formula  case  functional  remark  result
a-HfO2 slab with 6.7 surface OH per nm²  reaction C4H7O2* + H2O → nPrCOOH + OH* at a full inhibitor layer of butanoic acid (bound by nPrCOOH + OH* → C4H7O2* + H2O; 5.0 per nm²), lateral cell area 1.19 nm², under 10 Pa of gas  transition-state theory on ωB97M-V//r2SCAN+rVV10  r2SCAN+rVV10 missed its lab check on layers' densities and losses; an upper limit; one patch of a glass that a learned potential made; the adsorbed product is no minimum; the loss may only thin the layer; the products lie above the transition state; the saddle covers only an earlier part of the step; the saddle may be that of another motion; the top comes before the co-reactant splits; with estimated vibrations  log10 of the net rate per site in s⁻¹, ignoring competing reactions (150 °C) -8.7; log10 of the net rate per site in s⁻¹, ignoring competing reactions (250 °C) -5.7; log10 of the net rate per site in s⁻¹, ignoring competing reactions (350 °C) -3.7; log10 of the net rate per site in s⁻¹, ignoring competing reactions (450 °C) -2.3
pristine Cu(111)  H2 adsorbed on a full inhibitor layer of butyl(dimethylamino)dimethylsilane (bound by SiMe2(nBu)(NMe2) → SiC8H20N* + ½ H2; 1.3 per nm²), in-plane cell area 1.48 nm²  rev-vdW-DF2//r2SCAN+rVV10  r2SCAN+rVV10 missed its lab check on layers' densities and losses  molecular adsorption energy (negative if bound) -0.09 eV
amorphous SiO2 with 4.1 OH per nm²  reaction Mo(MeCp)(CO)2(NO) → Mo(MeCp)(CO)(NO)* + CO (Mo(MeCp)(CO)2(NO) = dicarbonyl(methylcyclopentadienyl)(nitrosyl)molybdenum) at a full inhibitor layer of bis(dimethylamino)dimethylsilane (bound by SiMe2(NMe2)2 + H* → SiC4H12N* + C2H7N; 2.1 per nm²), less one molecule per cell,, 1.45 nm² cell, gas at 10 Pa  transition-state theory on optB88-vdW//r2SCAN+rVV10  not checked against measurements; one patch of a glass that a learned potential made; the reference layer relaxed to a lower form; the slab has a lower form; with estimated vibrations  log10 of the rate constant of the reaction from the adsorbed state in s⁻¹ (250 °C) -7.4
(2×2) oxygen-covered Ru(0001) surface (¼ ML in threefold hcp sites)  MoO2Cl2 adsorbed on a full inhibitor layer of aniline (bound by aniline → C6H6N* + ½ H2; 4.0 per nm²), in-plane cell area 1.76 nm²  transition-state theory on r2SCAN+rVV10  not checked against measurements; with estimated vibrations  Arrhenius activation energy of molecular desorption (400 °C) 0.58 eV; log10 of the prefactor of molecular desorption in s⁻¹ (400 °C) 16.4; log10 of the rate constant of molecular desorption in s⁻¹ (250 °C) 10.8; log10 of the rate constant of molecular desorption in s⁻¹ (400 °C) 12.1; log10 of the rate constant of molecular desorption in s⁻¹ (550 °C) 12.9
TiN(100) (clean surface)  reaction Co(CO)3(NO) → Co(CO)3* + NO* at a full inhibitor layer of butanethiol (bound by BuSH → C4H9S* + ½ H2; 5.6 per nm²), lateral cell area 1.78 nm², under 10 Pa of gas  transition-state theory on r2SCAN+rVV10  not checked against measurements; from a constrained structure, not a true saddle; its electronic state is in doubt; other bonds change too; the inhibitors move aside, over an unknown barrier; the product can fall back, so it assumes a further step that takes 1 s; the reference layer relaxed to a lower form; the top is only an upper limit; the top may be a constrained point on the way into the layer; with estimated vibrations  log10 of the net rate per site in s⁻¹, ignoring competing reactions (150 °C) -37.2; log10 of the net rate per site in s⁻¹, ignoring competing reactions (250 °C) -33.1; log10 of the net rate per site in s⁻¹, ignoring competing reactions (350 °C) -30.2
pristine W(110)  trichloro(cyclopentadienyl)hafnium adsorbed on a full inhibitor layer of aniline (bound by aniline → C6H6N* + ½ H2; 2.7 per nm²), in-plane cell area 1.48 nm²  transition-state theory on r2SCAN+rVV10  not checked against measurements; with estimated vibrations  Arrhenius activation energy of molecular desorption (250 °C) 0.66 eV; log10 of the prefactor of molecular desorption in s⁻¹ (250 °C) 17.8; log10 of the rate constant of molecular desorption in s⁻¹ (150 °C) 9.9; log10 of the rate constant of molecular desorption in s⁻¹ (250 °C) 11.4; log10 of the rate constant of molecular desorption in s⁻¹ (350 °C) 12.4
a-MoO3 surface (4.1 OH nm⁻²) representing the native oxide of molybdenum  reaction O-H* + Ru(tmm)(CO)3 → O-Ru(CO)3(tmm·H)* (Ru(tmm)(CO)3 = tricarbonyl(trimethylenemethane)ruthenium) at a full inhibitor layer of pyridine (bound by pyridine → C5H4N* + H*; 2.0 per nm²), less one molecule per cell,, lateral cell area 1.46 nm², under 10 Pa of gas  transition-state theory on rev-vdW-DF2//r2SCAN+rVV10  not checked against measurements; a structure isn't fully relaxed; from a constrained structure, not a true saddle; one patch of a glass that a learned potential made; the product can fall back, so it assumes a further step that takes 1 s; with estimated vibrations  log10 of the net rate per site in s⁻¹, ignoring competing reactions (150 °C) -5.6; log10 of the net rate per site in s⁻¹, ignoring competing reactions (250 °C) -7.1; log10 of the net rate per site in s⁻¹, ignoring competing reactions (350 °C) -8.1